Q: What does HSEsol give for manganese aluminum oxide spinel (Fd-3m)?
A: The theoretical electronic band gap is 4.51 eV.

Q: What does HSE06@PBE give for ZnCdGaAl3O8 (R3m) ((0001) in-plane biaxial strain of +1.5%)?
A: The theoretical electronic band gap is 4.41 eV.

Q: What does DFT-PBEsol give for Ba2CeWS6 (P4/mmm)?
A: The unit cell dimension a is 4.991 Å, the length of lattice vector c is 9.984 Å, the ρ is 5.281 g/cm3 and the ⟨d_NN⟩ is 2.650 Å.

Q: What does SevenNet-0 (machine-learned potential) give for Ca2LaNbO6 (Pmm2)?
A: The volume per atom is 17.8 Å³ per atom.

Q: What does AM05 give for ordered Ta0.5Nb0.5Co2 (R-3m) ((0001)-plane biaxial strain: +4.5%, cell clamped out of plane)?
A: The total magnetic moment per atom is 0.27 Bohr magnetons per atom.

Q: What does DFT-PBEsol give for SiO2 (Ima2) (remark: doubtful)?
A: The unit cell dimension a is 9.831 Å, the unit cell dimension b is 8.638 Å and the length of lattice vector c is 5.147 Å.

Task: estimate the PBE+D3(BJ) result for CuAlH4 (Cmmm).
Answer: heat of formation 0.12 eV atom⁻¹

Q: What does optB88-vdW give for ordered Si0.5Ge0.5 (Cm)?
A: The volume per atom is 22.2 Å³ per atom.